DFT-PBEsol run on Ba2SnTiO6 [P4/mmm] finished: density = 6.659 g/cm³, mean distance to the nearest neighbour = 2.166 Å, lattice constant a = 4.068 Å, lattice constant c = 8.098 Å, mean distance from the Ba site to its 12 nearest neighbours = 2.872 Å
DFT-PBEsol run on tungsten monophosphide [P-6m2] finished: density = 12.49 g/cm³, mean distance to the nearest neighbour = 2.448 Å, lattice constant a = 3.214 Å, lattice constant c = 3.193 Å, mean distance from the W site to its 6 nearest neighbours = 2.448 Å [lab value: WP (MnP type, Pnma): density 12.06 g/cm³ (direct density measurement)]
PBE+D3(BJ) run on copper monoselenide [P6_3/mmc] finished: density = 7.236 g/cm³, mean distance to the nearest neighbour = 2.555 Å, lattice constant a = 3.809 Å, lattice constant c = 5.206 Å, shortest distance from Cu to another atom = 2.555 Å [lab value: CuSe (klockmannite, P63/mmc): density 5.99 g/cm³ (natural mineral)]
DFT-PBEsol run on stannic oxide [P6_222] finished: density = 3.690 g/cm³, mean distance to the nearest neighbour = 1.934 Å, lattice constant a = 5.974 Å, lattice constant c = 6.583 Å, mean distance from the Sn site to its 4 nearest neighbours = 1.934 Å [lab value: SnO2 (cassiterite, P42/mnm): density 7 g/cm³ (synthetic)]
DFT-PBE run on rock-salt BaSe [Fm-3m] finished: density = 4.869 g/cm³, mean distance to the nearest neighbour = 3.329 Å, lattice constant a = 6.657 Å, mean distance from the Se site to its 6 nearest neighbours = 3.329 Å [lab value: density 5.02 g/cm³ (B1), a = 6.6 Å]
DFT-PBEsol run on Hf2Ti3SiCN3 [Imm2] finished: density = 7.697 g/cm³, mean distance to the nearest neighbour = 2.141 Å, lattice constant a = 3.136 Å, lattice constant b = 4.418 Å, lattice constant c = 18.15 Å
DFT-PBE run on PtNiSn2 [P-3m1] finished: density = 10.62 g/cm³, mean distance to the nearest neighbour = 2.654 Å, lattice constant a = 4.097 Å, lattice constant c = 5.287 Å, mean distance from the Ni site to its 8 nearest neighbours = 2.659 Å
DFT-PBEsol run on NiRu [R-3m] finished: density = 10.97 g/cm³, mean distance to the nearest neighbour = 2.514 Å, lattice constant a = 2.606 Å, lattice constant c = 24.67 Å, mean distance from the Ru site to its 12 nearest neighbours = 2.594 Å
DFT-PBEsol run on Mn3GaN [P4/mmm] (remark: not the ground state) finished: density = 7.886 g/cm³, mean distance to the nearest neighbour = 2.024 Å, lattice constant a = 3.745 Å, lattice constant c = 3.731 Å, mean distance from the Ga site to its 12 nearest neighbours = 2.645 Å
DFT-PBE run on NbAg7 [Im-3m] finished: density = 9.772 g/cm³, mean distance to the nearest neighbour = 2.860 Å, lattice constant a = 6.605 Å, mean distance from the Ag site to its 8 nearest neighbours = 2.860 Å
DFT-r2SCAN run on Ti3C2Si [P63/mmc] finished: density = 4.498 g/cm³, mean distance to the nearest neighbour = 2.208 Å, lattice constant a = 3.070 Å, lattice constant c = 17.70 Å, mean distance from the Si site to its 12 nearest neighbours = 2.884 Å [lab value: density 4.48 g/cm³ (hexagonal MAX phase, theoretical density), a = 3.07, c = 17.67 Å]
DFT-PBE run on ordered CaZr0.5Ti0.5O3 [P4mm] finished: density = 3.819 g/cm³, mean distance to the nearest neighbour = 2.004 Å, lattice constant a = 5.516 Å, lattice constant c = 4.505 Å, mean distance from the Ca site to its 12 nearest neighbours = 2.858 Å
DFT-PBE run on Sr2In2GaPb [P3m1] finished: density = 5.979 g/cm³, mean distance to the nearest neighbour = 3.062 Å
DFT-PBE run on HfC [P3m1] finished: density = 9.659 g/cm³, mean distance to the nearest neighbour = 1.930 Å, lattice constant a = 3.486 Å, lattice constant c = 9.337 Å, mean distance from the Hf site to its first shell of neighbours = 2.175 Å [lab value: HfC (cubic, Fm-3m): density 12.7 g/cm³]
DFT-PBEsol run on Sb3Ga3N4As2 [P3m1] finished: density = 5.836 g/cm³, mean distance to the nearest neighbour = 2.183 Å, lattice constant a = 3.528 Å, lattice constant c = 20.59 Å, mean distance from the Sb site to its first shell of neighbours = 2.350 Å
DFT-PBEsol run on InCo [Pm-3m] finished: density = 9.916 g/cm³, mean distance to the nearest neighbour = 2.664 Å, lattice constant a = 3.076 Å, mean distance from the In site to its 8 nearest neighbours = 2.664 Å